Simulation summary

When Nb2C (Pnma) is calculated with HSE06, the electronic density of states near the Fermi level (within about 0.4 eV) is 0.227 states/eV per atom.
When a substitutional Cu impurity at the Ir site (Cu_Ir) in D019 MoIr3 (substitution level 1/18) is calculated with r2SCAN, the electronic density of states near the Fermi level (within about 0.4 eV) is 0.621 states/eV per atom.
When the (110) surface plane of orthorhombic Rh2ZnB (Cmcm) (thickness t = 13.9 Å) is calculated with PBEsol, the surface energy per unit area is 2.3 J/m2.
When orthorhombic Mn2Fe2CoPd2Ni (Fmmm) is calculated with MACE-MPA-0 (machine-learned potential), the heat of formation is 0.0 eV per atom.
We ran PBEsol on a substitutional Te impurity at the Ga site (Te_Ga) in hexagonal YGaO3 (P63cm) (substitution level 1/6) and found that its substitutional energy is 4.1 eV.
We ran PBEsol on tetragonal FrNa2AsS4 (I-42m) and found that its Debye temperature from elastic constants is 175.3 K.
We ran HSE06 on the (110) surface plane of tetragonal Ti2NbZn3 (P4/mmm) (thickness t = 7.9 Å) (remark: doubtful: it includes the strain energy of another functional's geometry) and found that its surface energy per unit area is 2.0 J/m2.
When orthorhombic SrZn (Pnma) is calculated with r2SCAN-L (remark: doubtful: it includes the strain energy of another functional's geometry), the heat of formation is -0.2 eV per atom.
When monoclinic Nb2V2B3 (C2/m) is calculated with PET-OMAD-S (machine-learned potential), the average volume per atom is 12 A^3/atom.
When the (110) surface of Ba2CaWO6 (Fm-3m) (8.9 Å film) is calculated with r2SCAN, the CBM depth below vacuum is 2.6 eV.
We ran PET-OMAD-S (machine-learned potential) on a neutral W-on-Ta antisite in TaWGeSi3 (P4mm) (24-atom cell, from the pure elements) and found that its E_form is 0.3 eV.
When the (010) surface plane of monoclinic LiFeAl2O6 (C2/m) (thickness t = 12.6 Å) is calculated with r2SCAN+rVV10 (remark: not the ground state; doubtful: it includes the strain energy of another functional's geometry), the surface energy per unit area is 1.7 J/m2.
We ran PBEsol+DMFT on a neutral C vacancy (site 1 of 4) in Hf6NbC7 (R-3m) (42-atom cell) and found that its max. long-lived d moment (PM state) is 0.090 Bohr magnetons and its highest instantaneous on-site magnetic moment of the d electrons is 1.659 Bohr magnetons.
We ran r2SCAN on NiPdTi2 (Pm) (remark: doubtful: it includes the strain energy of another functional's geometry) and found that its mixing energy relative to NiTi and PdTi in the P21/m structure is 58.33 meV per atom.
When a substitutional Pt impurity at the Rh site (Pt_Rh) in Heusler Rh2CuSn (substitution level 1/16) is calculated with r2SCAN, the electronic density of states near the Fermi level (within about 0.4 eV) is 0.375 states/eV per atom.
We ran r2SCAN on a substitutional Te impurity at the Sb site (Te_Sb) (site 3 of 3) in triclinic ordered AlAs0.625Sb0.375 (P1) (substitution level 1/6) and found that its substitutional energy is 0.5 eV.
When Au2AgZn4 (C2/m) is calculated with SG4, the electronic density of states near the Fermi level (within about 0.4 eV) is 0.258 states/eV per atom.
When hexagonal Co4NiCu (P-6) is calculated with r2SCAN, the electronic density of states near the Fermi level (within about 0.4 eV) is 0.811 states/eV per atom, the spin polarization near the Fermi level is -65.04 % and the largest local spin magnetic moment μ_spin is 1.907 Bohr magnetons.
We ran PBEsol on triclinic Pd2Pt (P-1) and found that its lattice parameter along the a axis is 2.748 angstrom, its lattice parameter b is 6.139 angstrom, its cell length c is 5.498 angstrom, its density is 15.38 g/cm3, its average nearest-neighbour interatomic distance is 2.729 angstrom and its mean interatomic distance between platinum and its 11 nearest neighbouring atoms is 2.745 angstrom.
When a two-dimensional crystal of orthorhombic Ga2S3 (Cmc21) (2 layers thick) is calculated with r2SCAN+D3(BJ), the cleaving energy is 0.3 J/m2.
When a neutral vacant Ge site (Va_Ge) (site 1 of 7) in monoclinic Ge7S2Te5 (Cm) (56-atom supercell) is calculated with r2SCAN, the average displacement of first-nearest-neighbor atoms away from the defect site is 0.040 angstrom and the maximum atomic displacement in the host lattice is 0.490 angstrom.
When tetragonal MgAgZn2 (I-4m2) is calculated with HISS, the computed band-gap energy is 0.0 eV.
We ran BEEF-vdW on the (001) surface plane of monoclinic Hf2TiC2 (C2/m) (thickness t = 17.6 Å) and found that its work function φ is 3.1 eV.
When Co substituting for Ge in D019 Fe3Ge (P63/mmc) (1 in 6) is calculated with HSE06, the electronic density of states near the Fermi level (within about 0.4 eV) is 0.343 states/eV per atom, the spin polarization near the Fermi level is -38.22 %, the total spin moment per cell is 55.94 Bohr magnetons and the largest local spin magnetic moment μ_spin is 3.194 Bohr magnetons.
When a substitutional As impurity at the N site (As_N) (next to 3 Nb and 3 V) in hexagonal Nb3V2N5 (P-6m2) (substitution level 1/20) is calculated with PBEsol, the substitutional energy is 4.8 eV.
When a sheet of InSnTe (R-3m) (2 layers) is calculated with r2SCAN+rVV10, the ionization energy is 4.9 eV.
We ran r2SCAN on orthorhombic YPd6Zn5 (Cmmm) and found that its heat of formation is -0.6 eV per atom.
We ran r2SCAN+SOC on Ti substituting for Zr (14-fold site) in Zr5Al2Sn (Fmmm) (1 in 20) and found that its electronic density of states near the Fermi level (within about 0.4 eV) is 1.114 states/eV per atom.
We ran PBEsol on the (10-10) surface plane of rhombohedral ScHf2Rh4Zn (R-3m) (thickness t = 3.9 Å) and found that its electronic density of states near the Fermi level (within about 0.2 eV) is 0.612 states/eV per atom.
We ran rVV10 on monoclinic Hf2Pt3S7Se3 (Cm) (remark: doubtful) and found that its conduction-band effective mass is 0.58 mₑ.
We ran r2SCAN on orthorhombic FeCuIr4Al8 (Pmmm) and found that its electronic density of states near the Fermi level (within about 0.4 eV) is 0.345 states/eV per atom and its mixing energy relative to FeIr2Al4 and CuIr2Al4 in the P4/mmm structure is -1.329 meV per atom.
We ran r2SCAN+D3(BJ)-ATM on a neutral vacant Br site (Va_Br) (15-fold site) in hexagonal Sr7H12Br2 (P-6) (63-atom supercell, elemental reference states) (remark: doubtful: a label or description may not fit the structure that was computed) and found that its E_form is 4.5 eV.